DFT results

Within MACE-MPA-0+D3(BJ) (machine-learned potential), orthorhombic ScGaO₃ (scandium gallium oxide) (Pmn2₁) is found to have a mean atomic volume of 11 Å³/atom.